Relaxed structures from a DFT study of these cases:
- a Si dangling bond (backed by three C) with N in place of the Si near the interface of Al2O3 on 4H-SiC(0001)
- a Si dangling bond (backed by three C) near the interface of Al2O3 on 4H-SiC(0001)

They can include metastable forms and reference structures, such as a clean host or a free molecule. Learned potentials proposed many of the starting structures, and made any amorphous part.

A periodic cell (Al50C75H3NO81Si74, charge -2), relaxed in r2SCAN:
284
Lattice="11.0974 0 0 -0.4268 11.0892 0 0.2194 0.2714 24.2736" pbc="T T T"
C 8.17 0.78 0.118
C 10.321 3.064 0.214
C 7.308 3.731 0.206
C 4.274 4.423 0.168
C 6.478 6.641 0.217
C 0.429 8.192 0.203
C 5.577 9.613 0.173
C 0.048 0.075 0.29
C 5.168 1.501 0.308
C 3.422 7.5 0.27
C 8.669 8.897 0.258
C 2.578 10.462 0.279
C 2.205 2.321 0.372
C 1.286 5.222 0.371
C 9.454 5.964 0.419
Si 6.478 0.249 0.806
Si 8.6 2.505 0.791
Si 5.601 3.254 0.841
Si 4.732 6.175 0.766
Si 6.883 8.386 0.793
Si 0.452 1.824 0.886
Si 7.725 5.435 0.901
Si 1.696 7.002 0.868
Si 3.915 9.193 0.9
Si 0.864 9.883 0.886
Si 8.992 10.666 0.86
Si 3.484 1.058 0.98
Si 2.631 4.04 1.001
Si 9.906 7.684 0.991
Si 10.7 4.726 1.05
C 6.466 0.281 2.719
C 8.598 2.506 2.718
C 5.6 3.255 2.741
C 4.731 6.213 2.697
C 6.901 8.425 2.708
C 3.468 1.046 2.819
C 0.488 1.79 2.775
C 2.614 4.012 2.841
C 7.73 5.457 2.781
C 1.744 6.956 2.769
C 9.876 7.693 2.838
C 3.884 9.193 2.769
C 0.909 9.913 2.772
C 9.017 10.652 2.754
C 10.715 4.727 2.875
Si 1.754 0.545 3.426
Si 9.867 1.286 3.4
Si 6.89 2.012 3.368
Si 3.911 2.777 3.439
Si 8.994 4.22 3.435
Si 6.015 4.983 3.39
Si 3.042 5.748 3.418
Si 8.155 7.191 3.415
Si 5.18 7.936 3.363
Si 2.182 8.68 3.418
Si 10.296 9.426 3.428
Si 7.311 10.146 3.388
Si 4.34 10.899 3.418
Si 0.908 3.499 3.466
Si 0.055 6.465 3.466
C 1.764 0.545 5.308
C 9.876 1.282 5.293
C 6.887 2.014 5.267
C 3.905 2.77 5.312
C 0.914 3.499 5.334
C 9.009 4.229 5.31
C 6.02 4.987 5.275
C 3.042 5.736 5.298
C 0.053 6.46 5.33
C 8.155 7.198 5.299
C 5.174 7.942 5.261
C 2.188 8.679 5.301
C 10.3 9.425 5.309
C 7.308 10.144 5.286
C 4.327 10.9 5.294
Si 6.458 0.293 5.931
Si 3.477 1.043 5.943
Si 8.587 2.504 5.93
Si 5.621 3.261 5.925
Si 2.627 4.009 5.949
Si 7.727 5.471 5.932
Si 4.749 6.226 5.932
Si 9.864 7.696 5.946
Si 6.87 8.421 5.942
Si 3.9 9.174 5.938
Si 9.012 10.646 5.936
Si 0.487 1.772 5.95
Si 10.72 4.731 5.957
Si 1.761 6.956 5.957
Si 0.914 9.907 5.95
C 6.449 0.291 7.811
C 3.479 1.053 7.816
C 0.496 1.772 7.826
C 8.592 2.498 7.804
C 5.631 3.272 7.791
C 2.632 4.011 7.821
C 10.723 4.729 7.829
C 7.74 5.474 7.796
C 4.738 6.239 7.792
C 1.753 6.95 7.814
C 9.862 7.7 7.814
C 6.859 8.411 7.829
C 3.893 9.184 7.808
C 0.916 9.904 7.826
C 9.009 10.64 7.815
Si 8.143 0.775 8.447
Si 10.297 2.997 8.446
Si 7.338 3.761 8.445
Si 4.357 4.53 8.44
Si 10.727 11.128 8.45
Si 5.193 1.558 8.46
Si 2.217 2.294 8.459
Si 1.343 5.239 8.466
Si 9.438 5.977 8.461
Si 6.426 6.663 8.49
Si 3.45 7.466 8.52
Si 0.478 8.175 8.479
Si 8.557 8.905 8.463
Si 5.583 9.649 8.484
Si 2.623 10.419 8.482
C 8.119 0.76 10.338
C 5.211 1.604 10.325
C 10.295 2.987 10.326
C 7.405 3.76 10.332
C 4.425 4.603 10.297
C 9.463 5.99 10.331
C 3.307 7.587 10.291
C 8.49 8.882 10.338
C 10.71 11.131 10.329
C 2.242 2.365 10.36
C 1.329 5.246 10.358
C 6.365 6.51 10.372
C 0.424 8.192 10.37
C 5.55 9.649 10.389
C 2.596 10.505 10.383
Si 0.513 1.789 10.903
Si 8.581 2.473 10.885
Si 5.691 3.456 10.949
Si 2.706 4.132 10.917
Si 10.718 4.74 10.945
Si 1.772 6.972 10.944
Si 3.822 9.149 10.941
Si 8.964 10.619 10.907
Si 6.385 0.3 10.985
Si 3.519 1.137 10.96
Si 7.778 5.483 11.035
Si 9.822 7.715 10.965
Si 6.731 8.299 11.018
Si 0.899 9.909 10.952
N 5.366 5.551 11.106
H 0.542 1.722 12.381
O 10.638 4.664 12.534
O 9.059 10.723 12.547
O 6.172 0.338 12.631
O 8.446 2.418 12.558
O 5.668 3.199 12.612
O 2.842 4.101 12.607
O 1.816 6.897 12.638
O 9.717 7.893 12.631
O 6.851 8.197 12.622
O 3.689 9.28 12.624
O 0.864 9.733 12.614
O 3.64 1.22 12.659
O 8.075 5.622 12.687
Al 4.212 10.854 13.45
Al 4.087 2.986 13.52
Al 8.103 7.399 13.549
Al 9.341 4.164 13.616
Al 2.039 8.518 13.623
Al 9.545 1.078 13.727
Al 6.911 2.368 13.744
Al 10.128 9.453 13.671
Al 2.558 5.478 13.876
O 10.306 2.653 14.133
O 10.421 11.135 14.437
O 7.955 1.037 14.614
O 7.748 3.762 14.612
O 8.672 8.91 14.618
O 2.705 10.168 14.622
O 5.151 2.015 14.656
O 3.944 4.445 14.723
O 2.888 7.122 14.724
O 0.469 8.812 14.77
Al 1.046 11.02 14.846
O 1.974 1.643 14.933
O 1.281 4.561 14.946
Al 0.691 2.812 15.036
O 9.763 5.257 15.047
O 5.118 10.522 15.161
O 7.613 6.817 15.251
Al 7.952 5.136 15.716
Al 6.677 11.195 15.779
Al 0.151 5.501 15.947
Al 3.796 9.641 16.063
Al 4.728 1.374 16.222
Al 8.132 8.384 16.21
Al 4.434 4.405 16.4
Al 2.836 7.178 16.472
O 10.93 2.412 16.636
O 0.967 6.906 16.611
Al 0.361 8.631 16.58
O 0.559 10.656 16.626
O 6.217 4.399 16.773
O 4.526 8.027 16.823
O 6.382 1.381 16.912
O 2.303 8.892 16.873
O 7.352 10.02 16.901
O 4.041 2.783 17.121
O 3.451 11.14 17.057
O 9.69 8.461 17.154
O 8.872 5.067 17.319
O 3.249 5.552 17.267
Al 0.21 0.941 17.514
O 0.337 4.722 17.625
Al 6.831 2.956 17.677
Al 10.022 3.587 17.742
O 7.28 7.454 17.724
Al 1.896 10.45 17.863
O 8.509 2.635 18.083
Al 5.616 7.788 18.199
O 1.805 1.115 18.372
Al 1.871 5.178 18.397
Al 8.634 6.48 18.351
Al 3.261 2.111 18.547
O 9.639 11.252 18.532
O 0.567 9.069 18.633
Al 7.113 10.323 18.68
O 5.535 9.489 18.895
Al 9.89 9.067 18.97
O 2.371 3.562 19.188
O 10.594 2.666 19.255
Al 9.138 1.485 19.393
O 6.152 3.461 19.358
O 9.813 7.237 19.419
O 2.668 10.023 19.372
O 4.582 1.196 19.479
O 5.352 6.463 19.514
O 7.355 0.818 19.562
O 8.182 9.309 19.61
O 1.687 6.438 19.679
Al 4.292 10.48 19.663
O 8.125 5.512 19.762
Al 1.774 8.421 19.829
Al 6.465 5.116 19.934
Al 1.003 2.839 20.091
Al 5.916 2.045 20.445
O 3.383 8.136 20.588
Al 9.426 6.282 20.918
O 10.203 9.705 20.945
O 1.507 1.371 21.034
Al 4.422 6.896 21.058
O 9.609 1.163 21.198
O 0.687 4.176 21.186
Al 1.503 5.811 21.422
Al 8.516 9.187 21.405
O 4.513 10.329 21.43
Al 11.147 0.267 21.484
O 1.364 9.07 21.522
O 4.422 2.558 21.605
O 3.422 5.471 21.596
O 11.014 6.839 21.73
O 8.278 7.396 21.706
O 7.201 2.339 21.79
O 6.445 5.146 21.777
O 5.729 7.88 21.848
O 9.25 4.685 22.008
Al 3.022 9.335 22.032
O 7.268 10.359 21.966
Al 2.978 1.445 22.116
Al 8.257 0.943 22.381
Al 7.656 3.955 22.517
Al -0.008 8.516 22.533
Al 5.751 9.599 22.484
Al 3.935 4.064 22.615
Al 6.881 6.784 22.567
Al 10.848 4.197 22.73
O 2.746 10.962 23.021
O 0.379 0.349 23.137
O 3.519 8.039 23.112
O 9.364 9.141 23.113
O 2.595 2.819 23.168
O 1.229 5.258 23.213
H 5.363 1.762 23.488
H 9.727 6.285 23.606

A periodic cell (Al50C75H3NO81Si74, charge -2), relaxed in r2SCAN:
284
Lattice="11.0974 0 0 -0.4268 11.0892 0 0.2194 0.2714 24.2736" pbc="T T T"
C 8.166 0.78 0.118
C 10.317 3.063 0.215
C 7.303 3.731 0.207
C 4.271 4.423 0.17
C 6.474 6.641 0.217
C 0.427 8.191 0.203
C 5.573 9.613 0.176
C 0.046 0.074 0.289
C 5.163 1.501 0.312
C 3.419 7.499 0.274
C 8.666 8.897 0.258
C 2.576 10.461 0.282
C 2.203 2.32 0.375
C 1.283 5.221 0.373
C 9.45 5.964 0.419
Si 6.473 0.25 0.809
Si 8.595 2.504 0.793
Si 5.597 3.254 0.844
Si 4.729 6.175 0.768
Si 6.88 8.385 0.794
Si 0.448 1.823 0.886
Si 7.72 5.435 0.902
Si 1.693 7.001 0.87
Si 3.912 9.192 0.904
Si 0.862 9.881 0.887
Si 8.989 10.666 0.859
Si 3.481 1.056 0.985
Si 2.628 4.039 1.003
Si 9.903 7.683 0.99
Si 10.695 4.725 1.05
C 6.458 0.282 2.725
C 8.589 2.505 2.72
C 5.592 3.254 2.745
C 4.726 6.211 2.7
C 6.897 8.425 2.71
C 3.464 1.042 2.826
C 0.482 1.787 2.775
C 2.609 4.009 2.843
C 7.723 5.457 2.782
C 1.741 6.953 2.771
C 9.872 7.692 2.838
C 3.88 9.19 2.774
C 0.905 9.909 2.775
C 9.014 10.652 2.752
C 10.709 4.726 2.875
Si 1.747 0.542 3.428
Si 9.859 1.288 3.401
Si 6.881 2.014 3.376
Si 3.904 2.774 3.445
Si 8.986 4.219 3.434
Si 6.009 4.981 3.394
Si 3.038 5.744 3.422
Si 8.15 7.19 3.416
Si 5.176 7.933 3.367
Si 2.178 8.675 3.422
Si 10.29 9.425 3.428
Si 7.307 10.149 3.386
Si 4.334 10.893 3.427
Si 0.901 3.496 3.465
Si 0.05 6.463 3.467
C 1.753 0.54 5.31
C 9.863 1.288 5.295
C 6.87 2.018 5.28
C 3.894 2.762 5.32
C 0.903 3.495 5.33
C 8.997 4.229 5.306
C 6.012 4.983 5.281
C 3.038 5.728 5.303
C 0.048 6.457 5.333
C 8.15 7.198 5.298
C 5.171 7.935 5.266
C 2.182 8.67 5.308
C 10.293 9.424 5.309
C 7.304 10.153 5.278
C 4.318 10.887 5.31
Si 6.452 0.291 5.935
Si 3.464 1.033 5.948
Si 0.475 1.772 5.95
Si 8.571 2.511 5.938
Si 5.602 3.265 5.942
Si 7.721 5.471 5.936
Si 4.748 6.218 5.939
Si 9.858 7.694 5.947
Si 6.87 8.432 5.937
Si 3.893 9.153 5.95
Si 0.905 9.901 5.95
Si 9.006 10.652 5.935
Si 2.613 4 5.952
Si 10.707 4.726 5.951
Si 1.758 6.945 5.961
C 6.439 0.293 7.816
C 3.465 1.031 7.824
C 0.484 1.77 7.824
C 8.567 2.51 7.818
C 5.6 3.276 7.824
C 2.616 3.998 7.82
C 10.705 4.722 7.817
C 7.735 5.473 7.793
C 4.767 6.223 7.801
C 1.76 6.932 7.828
C 9.863 7.697 7.815
C 6.869 8.44 7.802
C 3.888 9.144 7.842
C 0.913 9.892 7.825
C 9.009 10.653 7.811
Si 5.174 1.552 8.449
Si 10.28 2.994 8.445
Si 10.729 11.126 8.448
Si 8.139 0.783 8.451
Si 2.199 2.276 8.473
Si 7.31 3.787 8.468
Si 4.324 4.538 8.474
Si 1.316 5.207 8.458
Si 9.427 5.977 8.466
Si 6.482 6.708 8.527
Si 3.484 7.389 8.498
Si 0.48 8.158 8.476
Si 8.57 8.921 8.466
Si 5.598 9.644 8.483
Si 2.622 10.387 8.477
C 8.122 0.784 10.344
C 5.174 1.617 10.317
C 10.27 2.971 10.323
C 1.293 5.172 10.335
C 9.498 5.986 10.331
C 6.648 6.752 10.287
C 8.605 8.966 10.334
C 10.75 11.12 10.326
C 2.208 2.28 10.376
C 7.343 3.813 10.373
C 4.286 4.645 10.358
C 3.485 7.244 10.393
C 0.501 8.148 10.366
C 5.6 9.653 10.385
C 2.652 10.36 10.377
Si 0.492 1.764 10.908
Si 8.548 2.509 10.895
Si 5.615 3.405 10.926
Si 10.699 4.715 10.937
Si 9.014 10.662 10.909
Si 6.398 0.309 10.984
Si 3.499 1.058 10.964
Si 2.644 4.078 10.963
Si 7.783 5.586 11.017
Si 1.778 6.843 10.98
Si 9.872 7.722 10.96
Si 6.889 8.373 10.99
Si 3.936 9.023 10.978
Si 0.927 9.866 10.952
N 3.927 5.941 11.146
H 0.492 1.708 12.387
O 10.631 4.651 12.527
O 9.087 10.759 12.55
O 6.176 0.35 12.623
O 8.429 2.451 12.566
O 5.621 3.243 12.601
O 9.762 7.912 12.626
O 6.941 8.305 12.608
O 3.752 9.198 12.637
O 0.894 9.719 12.613
O 3.645 1.137 12.653
O 2.738 3.952 12.653
O 8.074 5.678 12.685
O 1.754 6.868 12.662
Al 4.24 10.803 13.446
Al 4.037 2.938 13.533
Al 8.13 7.43 13.54
Al 9.337 4.173 13.614
Al 2.023 8.486 13.642
Al 9.559 1.089 13.738
Al 6.902 2.396 13.744
Al 10.152 9.467 13.67
Al 2.582 5.46 13.829
O 10.306 2.664 14.144
O 10.455 11.15 14.435
O 7.96 1.055 14.611
O 5.156 2.013 14.646
O 7.738 3.79 14.605
O 8.708 8.927 14.625
O 2.726 10.149 14.605
O 3.953 4.442 14.701
O 2.896 7.113 14.709
O 0.481 8.811 14.774
Al 1.079 11.032 14.84
O 2.013 1.66 14.909
O 1.293 4.565 14.944
Al 0.711 2.821 15.022
O 9.768 5.269 15.044
O 5.14 10.505 15.147
O 7.624 6.844 15.247
Al 7.961 5.162 15.709
Al 6.687 11.202 15.772
Al 0.163 5.505 15.935
Al 3.814 9.632 16.056
Al 4.733 1.382 16.218
Al 8.149 8.397 16.208
Al 4.435 4.41 16.383
Al 2.844 7.173 16.458
O 10.958 2.413 16.631
O 0.976 6.909 16.608
Al 0.372 8.634 16.583
O 0.584 10.665 16.618
O 6.214 4.406 16.769
O 4.538 8.021 16.814
O 6.386 1.389 16.902
O 2.317 8.89 16.867
O 7.362 10.029 16.898
O 3.466 11.136 17.04
O 4.04 2.787 17.112
O 9.702 8.47 17.156
O 8.871 5.069 17.315
O 3.253 5.552 17.258
Al 0.228 0.943 17.512
O 0.338 4.729 17.618
Al 6.84 2.965 17.667
Al 10.031 3.587 17.73
O 7.292 7.461 17.725
Al 1.916 10.452 17.855
O 8.519 2.632 18.068
Al 5.625 7.787 18.194
Al 8.641 6.482 18.35
O 1.824 1.116 18.371
Al 1.873 5.185 18.389
Al 3.27 2.122 18.547
O 9.657 11.254 18.531
O 0.577 9.072 18.629
Al 7.119 10.324 18.676
O 5.541 9.489 18.891
Al 9.898 9.072 18.969
O 10.601 2.668 19.249
O 2.373 3.568 19.185
Al 9.147 1.486 19.386
O 6.162 3.463 19.353
O 9.818 7.241 19.42
O 2.681 10.021 19.365
O 4.591 1.199 19.472
O 5.357 6.464 19.511
O 7.363 0.821 19.556
O 8.19 9.316 19.608
O 1.69 6.44 19.677
Al 4.302 10.482 19.663
O 8.132 5.513 19.761
Al 1.781 8.422 19.826
Al 6.472 5.118 19.931
Al 1.007 2.843 20.09
Al 5.922 2.048 20.439
O 3.386 8.135 20.591
Al 9.429 6.284 20.917
O 10.207 9.705 20.948
O 1.51 1.373 21.033
Al 4.426 6.894 21.053
O 9.612 1.165 21.195
O 0.688 4.178 21.186
Al 1.505 5.812 21.42
Al 8.518 9.189 21.404
O 4.516 10.331 21.43
Al 11.149 0.27 21.482
O 1.368 9.073 21.519
O 4.422 2.558 21.602
O 3.423 5.472 21.596
O 11.017 6.841 21.731
O 8.279 7.397 21.705
O 7.202 2.34 21.788
O 6.447 5.148 21.774
O 5.729 7.881 21.848
O 9.25 4.687 22.01
Al 3.026 9.334 22.033
O 7.268 10.36 21.965
Al 2.98 1.443 22.116
Al 8.258 0.944 22.379
Al 7.655 3.956 22.517
Al -0.007 8.52 22.53
Al 5.752 9.6 22.486
Al 3.935 4.063 22.616
Al 6.882 6.786 22.566
Al 10.847 4.197 22.731
O 2.749 10.96 23.024
O 0.382 0.346 23.136
O 3.519 8.04 23.116
O 9.363 9.142 23.114
O 2.598 2.815 23.171
O 1.23 5.256 23.214
H 5.357 1.762 23.492
H 9.722 6.285 23.606

A periodic cell (Al50C75H3NO81Si74, charge -1, net moment 1 μB), relaxed in r2SCAN:
284
Lattice="11.0974 0 0 -0.4268 11.0892 0 0.2194 0.2714 24.2736" pbc="T T T"
C 8.167 0.781 0.119
C 10.316 3.063 0.217
C 7.304 3.731 0.208
C 4.271 4.423 0.171
C 6.475 6.641 0.218
C 0.428 8.192 0.204
C 5.574 9.613 0.176
C 0.047 0.074 0.291
C 5.164 1.501 0.311
C 3.42 7.498 0.274
C 8.667 8.898 0.258
C 2.577 10.461 0.282
C 2.203 2.32 0.375
C 1.283 5.221 0.374
C 9.45 5.964 0.421
Si 6.474 0.25 0.805
Si 8.595 2.505 0.791
Si 5.598 3.254 0.841
Si 4.73 6.174 0.765
Si 6.881 8.385 0.791
Si 0.448 1.824 0.884
Si 7.721 5.435 0.901
Si 1.694 7.001 0.867
Si 3.913 9.192 0.901
Si 0.862 9.881 0.885
Si 8.989 10.667 0.856
Si 3.481 1.056 0.983
Si 2.628 4.039 1.001
Si 10.695 4.725 1.05
Si 9.904 7.684 0.988
C 6.459 0.282 2.724
C 8.59 2.506 2.722
C 5.593 3.254 2.746
C 4.727 6.211 2.7
C 6.898 8.425 2.709
C 3.464 1.043 2.826
C 0.483 1.788 2.776
C 2.61 4.01 2.844
C 7.725 5.457 2.783
C 1.742 6.953 2.772
C 9.873 7.692 2.839
C 3.881 9.19 2.773
C 0.906 9.91 2.775
C 9.015 10.653 2.753
C 10.709 4.726 2.877
Si 1.748 0.543 3.423
Si 9.86 1.289 3.398
Si 6.882 2.014 3.371
Si 3.905 2.774 3.439
Si 8.988 4.22 3.433
Si 6.011 4.981 3.388
Si 3.039 5.745 3.417
Si 8.152 7.19 3.41
Si 5.178 7.934 3.36
Si 2.179 8.676 3.416
Si 10.291 9.426 3.423
Si 7.308 10.149 3.382
Si 4.336 10.894 3.419
Si 0.902 3.497 3.462
Si 0.051 6.463 3.463
C 1.754 0.541 5.309
C 9.863 1.289 5.295
C 6.873 2.018 5.279
C 3.896 2.763 5.319
C 0.905 3.496 5.332
C 9.001 4.231 5.311
C 6.016 4.983 5.279
C 3.041 5.729 5.304
C 0.05 6.457 5.334
C 8.152 7.199 5.298
C 5.174 7.937 5.263
C 2.183 8.671 5.306
C 10.293 9.425 5.308
C 7.304 10.153 5.278
C 4.32 10.889 5.305
Si 6.453 0.293 5.928
Si 3.465 1.032 5.938
Si 0.474 1.772 5.944
Si 8.572 2.512 5.935
Si 5.605 3.264 5.931
Si 2.615 4 5.943
Si 7.724 5.473 5.93
Si 4.753 6.219 5.926
Si 9.859 7.696 5.939
Si 6.873 8.432 5.928
Si 3.896 9.157 5.935
Si 0.906 9.903 5.941
Si 9.007 10.653 5.928
Si 10.711 4.728 5.95
Si 1.759 6.947 5.951
C 6.438 0.293 7.813
C 3.466 1.03 7.819
C 0.481 1.769 7.824
C 8.566 2.512 7.82
C 5.603 3.276 7.818
C 2.615 3.995 7.82
C 10.711 4.724 7.826
C 7.737 5.477 7.795
C 4.768 6.223 7.796
C 1.759 6.933 7.826
C 9.864 7.698 7.812
C 6.871 8.438 7.801
C 3.89 9.149 7.83
C 0.913 9.893 7.822
C 9.008 10.655 7.81
Si 8.137 0.784 8.448
Si 5.174 1.551 8.441
Si 10.278 2.994 8.445
Si 4.322 4.532 8.448
Si 10.727 11.124 8.443
Si 2.197 2.269 8.453
Si 7.308 3.785 8.463
Si 1.322 5.209 8.461
Si 9.431 5.978 8.46
Si 6.477 6.708 8.505
Si 3.482 7.4 8.466
Si 0.479 8.162 8.459
Si 8.573 8.924 8.457
Si 5.598 9.647 8.474
Si 2.621 10.387 8.466
C 8.115 0.782 10.343
C 5.166 1.615 10.313
C 10.263 2.975 10.326
C 9.484 5.99 10.329
C 6.604 6.741 10.298
C 8.597 8.955 10.329
C 10.745 11.115 10.326
C 2.209 2.266 10.363
C 7.322 3.815 10.374
C 4.271 4.681 10.354
C 1.31 5.176 10.362
C 3.509 7.228 10.376
C 0.504 8.15 10.353
C 5.59 9.648 10.38
C 2.646 10.359 10.371
Si 0.479 1.76 10.909
Si 8.536 2.509 10.9
Si 5.6 3.39 10.936
Si 10.69 4.717 10.948
Si 9.005 10.659 10.912
Si 6.393 0.307 10.984
Si 3.502 1.045 10.966
Si 2.616 4.009 10.954
Si 7.776 5.574 11.029
N 4.307 6.073 10.988
Si 1.75 6.873 10.975
Si 9.865 7.719 10.962
Si 6.88 8.383 10.998
Si 3.924 9.038 10.981
Si 0.924 9.868 10.954
H 0.506 1.716 12.385
O 10.617 4.659 12.536
O 6.167 0.345 12.618
O 3.634 1.137 12.649
O 8.416 2.454 12.566
O 5.604 3.241 12.607
O 2.758 3.999 12.638
O 1.808 6.851 12.647
O 9.762 7.905 12.623
O 6.933 8.299 12.609
O 3.751 9.199 12.636
O 0.894 9.694 12.605
O 9.08 10.753 12.55
O 8.056 5.681 12.685
Al 4.24 10.803 13.461
Al 4.022 2.93 13.554
Al 9.333 4.165 13.632
Al 8.124 7.43 13.552
Al 9.558 1.076 13.747
Al 2.021 8.485 13.662
Al 10.163 9.455 13.682
Al 6.898 2.393 13.755
Al 2.552 5.446 13.892
O 10.303 2.655 14.138
O 10.473 11.145 14.419
O 7.955 1.048 14.609
O 5.148 1.995 14.645
O 7.732 3.789 14.607
O 8.709 8.922 14.624
O 2.72 10.153 14.602
O 3.932 4.426 14.72
O 2.879 7.103 14.725
O 0.477 8.786 14.775
O 2.022 1.689 14.888
Al 1.091 11.06 14.856
Al 0.696 2.822 15.036
O 1.269 4.569 14.955
O 9.759 5.266 15.048
O 5.144 10.486 15.141
O 7.616 6.841 15.246
Al 7.944 5.159 15.723
Al 6.683 11.196 15.776
Al 0.141 5.51 15.962
Al 3.818 9.63 16.064
Al 4.735 1.39 16.234
Al 8.146 8.396 16.215
Al 4.434 4.412 16.404
Al 2.839 7.176 16.479
O 10.952 2.407 16.631
O 0.972 6.906 16.627
Al 0.37 8.633 16.593
O 0.585 10.682 16.615
O 6.219 4.404 16.767
O 4.532 8.017 16.82
O 6.39 1.39 16.9
O 2.313 8.895 16.859
O 7.362 10.026 16.898
O 3.465 11.137 17.03
O 4.044 2.79 17.126
O 9.7 8.471 17.156
O 8.875 5.072 17.318
O 3.25 5.551 17.266
Al 0.227 0.951 17.538
O 0.336 4.722 17.629
Al 6.841 2.963 17.68
Al 10.029 3.583 17.741
O 7.289 7.457 17.723
Al 1.915 10.456 17.856
O 8.52 2.633 18.079
Al 5.624 7.785 18.201
O 1.832 1.117 18.373
Al 1.87 5.184 18.402
Al 8.64 6.484 18.357
O 9.654 11.242 18.536
Al 3.273 2.127 18.564
O 0.577 9.077 18.622
Al 7.118 10.32 18.68
O 5.539 9.489 18.889
Al 9.897 9.078 18.975
O 10.614 2.644 19.239
O 2.373 3.57 19.195
Al 9.145 1.476 19.393
O 6.159 3.463 19.356
O 9.82 7.243 19.422
O 2.684 10.018 19.36
O 4.594 1.197 19.473
O 5.356 6.463 19.514
O 7.363 0.818 19.555
O 8.185 9.309 19.61
O 1.688 6.445 19.68
Al 4.302 10.479 19.668
O 8.131 5.513 19.765
Al 1.779 8.425 19.828
Al 6.471 5.119 19.938
Al 1.007 2.842 20.099
Al 5.92 2.049 20.446
O 3.384 8.137 20.594
Al 9.43 6.286 20.921
O 10.204 9.705 20.945
O 1.512 1.371 21.035
Al 4.423 6.895 21.058
O 9.613 1.165 21.198
O 0.68 4.181 21.184
Al 1.503 5.814 21.424
Al 8.516 9.188 21.406
O 4.514 10.332 21.434
Al 11.151 0.267 21.484
O 1.365 9.082 21.519
O 4.421 2.558 21.602
O 3.421 5.472 21.598
O 11.018 6.843 21.734
O 8.28 7.397 21.709
O 7.203 2.34 21.789
O 6.444 5.147 21.778
O 5.728 7.882 21.851
O 9.249 4.688 22.012
Al 3.024 9.334 22.036
O 7.269 10.361 21.966
Al 2.98 1.442 22.12
Al 8.258 0.944 22.38
Al 7.655 3.956 22.518
Al -0.006 8.521 22.531
Al 5.753 9.6 22.486
Al 3.935 4.064 22.615
Al 6.882 6.785 22.567
Al 10.845 4.198 22.732
O 2.75 10.96 23.027
O 0.385 0.348 23.138
O 3.516 8.038 23.117
O 9.365 9.145 23.114
O 2.598 2.816 23.172
O 1.228 5.254 23.216
H 5.358 1.762 23.491
H 9.723 6.285 23.607
